[DFT (r2SCAN)] Cl5 P1 (P4/n, No. 85): r2SCAN gap without the coupling = 2.18 eV